Calculated properties

Ti5Ge3/ZnSe(001) interface by r2SCAN with HSE06 band edges (remark: this method failed a lab check: a barrier's change between two contacts on one III–V crystal; this method failed a lab check: a barrier's change between two nitrides or other such compounds on Si or Ge) => Schottky barrier Φ_n 0.861 eV, Schottky barrier Φ_p 1.43 eV
Pm-3m TaIr3(100) on F-43m BeTe(100), fit 2 by r2SCAN+rVV10 with HSE06 band edges (remark: this method failed a lab check: a barrier's change between two metals on one substrate) => Schottky barrier Φ_n 2.24 eV, Schottky barrier Φ_p 0.148 eV
I4/mcm CuAl2(211) on a F-43m GaP(100) substrate by r2SCAN+rVV10 with HSE06 band edges (remark: this method failed a lab check: a barrier's change between two metals on one substrate) => Schottky barrier Φ_n 1.53 eV, Schottky barrier Φ_p 0.686 eV
Pnnm CuSe2(010) on Fm-3m BaF2(110), fit 2 by r2SCAN+rVV10 with HSE06 band edges (remark: this method failed a lab check: a barrier's change between two metals on one substrate) => Schottky barrier Φ_n 5.47 eV, Schottky barrier Φ_p 3.37 eV
Pm-3m SrMg(110) on a Pbcn Rh2S3(100) substrate by r2SCAN+rVV10 with HSE06 band edges (remark: this method failed a lab check: a barrier's change between two metals on one substrate) => Schottky barrier Φ_n 0.450 eV, Schottky barrier Φ_p 0.695 eV
Im-3m Fe(110) on a R-3c GaF3(10-14) substrate by r2SCAN+rVV10 with HSE06 band edges (remark: this method failed a lab check: a barrier's change between two metals on one substrate) => Schottky barrier Φ_n 2.02 eV, Schottky barrier Φ_p 5.74 eV
P4_2/mnm IrO2(101) on a P2_1/c ZrO2(110) substrate by r2SCAN+rVV10 with HSE06 band edges (remark: this method failed a lab check: a barrier's change between two metals on one substrate) => Schottky barrier Φ_n 2.56 eV, Schottky barrier Φ_p 2.64 eV
P6_3/mmc Zr(0001) on a Fm-3m CaS(100) substrate by r2SCAN+rVV10 with HSE06 band edges (remark: this method failed a lab check: a barrier's change between two metals on one substrate) => Schottky barrier Φ_n 0.636 eV, Schottky barrier Φ_p 2.76 eV
Pt(111)/LiTaO3(10−10) (lithium niobate structure) stack by r2SCAN+rVV10 with HSE06 band edges => Schottky barrier Φ_n 2.07 eV
I41md NbAs(101) on P63mc AlN(10-10) by r2SCAN+rVV10 with HSE06 band edges (remark: this method failed a lab check: a barrier's change between two metals on one substrate) => Schottky barrier Φ_n 2.62 eV, Schottky barrier Φ_p 3.02 eV
Pm-3m LaPd3(100) on a Fm-3m SrS(100) substrate by r2SCAN+rVV10 with HSE06 band edges (remark: this method failed a lab check: a barrier's change between two metals on one substrate) => Schottky barrier Φ_n 0.755 eV, Schottky barrier Φ_p 2.66 eV
P4/mbm Mo3B2(110) on a P-3m1 MgO2H2(0001) substrate by r2SCAN+rVV10 with HSE06 band edges (remark: this method failed a lab check: a barrier's change between two metals on one substrate) => Schottky barrier Φ_n 2.42 eV, Schottky barrier Φ_p 4.12 eV
Im-3m Fe(100) on a Pm-3m KMgF3(100) substrate by r2SCAN+rVV10 with HSE06 band edges (remark: this method failed a lab check: a barrier's change between two metals on one substrate) => Schottky barrier Φ_n 2.83 eV, Schottky barrier Φ_p 6.97 eV
Fm-3m Au(111) on a P-3m1 SrMg2Bi2(0001) substrate by r2SCAN+rVV10 with HSE06 band edges (remark: this method failed a lab check: a barrier's change between two metals on one substrate) => Schottky barrier Φ_n 0.771 eV
Cmcm Zr3AlN(001) on a P2_1/c ZrO2(110) substrate by r2SCAN+rVV10 with HSE06 band edges (remark: this method failed a lab check: a barrier's change between two metals on one substrate) => Schottky barrier Φ_n 0.720 eV, Schottky barrier Φ_p 4.48 eV
Fm-3m DyH2(111) on a F-43m SiGe(110) substrate by r2SCAN+rVV10 with HSE06 band edges (remark: this method failed a lab check: a barrier's change between two metals on one substrate; 4f levels left out) => Schottky barrier Φ_n 0.919 eV, Schottky barrier Φ_p 0.0888 eV
P-6m2 WC(11-20) on a P2/c GdTaO4(001) substrate by r2SCAN+rVV10 with HSE06 band edges (remark: this method failed a lab check: a barrier's change between two metals on one substrate; 4f levels left out) => Schottky barrier Φ_n 1.20 eV, Schottky barrier Φ_p 4.41 eV
Fm-3m Au(111) on a Fm-3m Na2Se(111) substrate by r2SCAN+rVV10 with HSE06 band edges (remark: this method failed a lab check: a barrier's change between two metals on one substrate) => Schottky barrier Φ_n 1.70 eV, Schottky barrier Φ_p 1.25 eV
Pd(001)/MgCO3(10−14) (calcite structure) stack by r2SCAN+rVV10 with HSE06 band edges => Schottky barrier Φ_n 3.07 eV
P4_2/mnm IrO2(100) on a P4_2/nmc HfO2(100) substrate by r2SCAN+rVV10 with HSE06 band edges (remark: this method failed a lab check: a barrier's change between two metals on one substrate) => Schottky barrier Φ_n 3.38 eV, Schottky barrier Φ_p 2.93 eV
P6_3/mmc Zr(0001) on a F-43m ZnS(110) substrate by r2SCAN+rVV10 with HSE06 band edges (remark: this method failed a lab check: a barrier's change between two metals on one substrate) => Schottky barrier Φ_n 0.910 eV, Schottky barrier Φ_p 2.49 eV
P-3m1 Ag2F(10-10) on a R-3c InF3(01-12) substrate by r2SCAN+rVV10 with HSE06 band edges (remark: this method failed a lab check: a barrier's change between two metals on one substrate) => Schottky barrier Φ_n 0.504 eV, Schottky barrier Φ_p 5.93 eV
Fm-3m Cu(110) on P21/m HfS3(001) by r2SCAN+rVV10 with HSE06 band edges (remark: this method failed a lab check: a barrier's change between two metals on one substrate) => Schottky barrier Φ_n 0.557 eV, Schottky barrier Φ_p 1.38 eV
P-3m1 NiTe2(0001) on a P-3m1 MgBr2(0001) substrate by r2SCAN+rVV10 with HSE06 band edges (remark: this method failed a lab check: a barrier's change between two metals on one substrate) => Schottky barrier Φ_n 2.08 eV, Schottky barrier Φ_p 3.38 eV
WSi2/GaP(110) interface by r2SCAN with HSE06 band edges (remark: this method failed a lab check: a barrier's change between two contacts on one III–V crystal; this method failed a lab check: a barrier's change between two nitrides or other such compounds on Si or Ge) => Schottky barrier Φ_n 1.14 eV, Schottky barrier Φ_p 1.09 eV
P4_2/mnm IrO2(100) on a Fm-3m Li2Te(111) substrate, fit 3 by r2SCAN+rVV10 with HSE06 band edges (remark: this method failed a lab check: a barrier's change between two metals on one substrate) => Schottky barrier Φ_n 2.18 eV, Schottky barrier Φ_p 0.742 eV
Pbam Ru5Si3(010) on a R-3c InF3(10-14) substrate by r2SCAN+rVV10 with HSE06 band edges (remark: this method failed a lab check: a barrier's change between two metals on one substrate) => Schottky barrier Φ_n 0.527 eV, Schottky barrier Φ_p 5.91 eV
Cr(110)/1L Sb2Te3 by r2SCAN+rVV10 with HSE06 band edges (remark: the sheet didn't stay whole; this method failed a lab check: a barrier's change between two contacts, against spectra) => Schottky barrier Φ_n -0.0712 eV, Schottky barrier Φ_p 0.805 eV
P6_3/mmc Ho(10-10) on a P6_3mc AlN(11-20) substrate, fit 4 by r2SCAN+rVV10 with HSE06 band edges (remark: this method failed a lab check: a barrier's change between two metals on one substrate; 4f levels left out) => Schottky barrier Φ_n 2.33 eV, Schottky barrier Φ_p 3.32 eV
Pnma Ru4Si3(001) on a Fm-3m CaF2(110) substrate by r2SCAN+rVV10 with HSE06 band edges (remark: this method failed a lab check: a barrier's change between two metals on one substrate) => Schottky barrier Φ_n 3.48 eV, Schottky barrier Φ_p 6.01 eV
Y(0001)/LiYF4(112) (scheelite structure) stack by r2SCAN+rVV10 with HSE06 band edges => Schottky barrier Φ_n 2.85 eV
C2/m Ni3Sn4(100) on P-3m1 CaZn2As2(10-11) by r2SCAN+rVV10 with HSE06 band edges (remark: this method failed a lab check: a barrier's change between two metals on one substrate) => Schottky barrier Φ_n 1.04 eV, Schottky barrier Φ_p 0.176 eV